Calculated properties

At the DFT (PBE) level, Mg substituting for Tl in LiCa2Tl (space group Fm-3m) (1 in 8) shows a density of states within about 0.4 eV of the Fermi energy of 0.575 states/eV per atom.